orthorhombic Al2ErO6Y (Pmc21)
functional: r2SCAN, of the electrons alone, at long wavelengths
refractive index: 1.952
birefringence: 0.033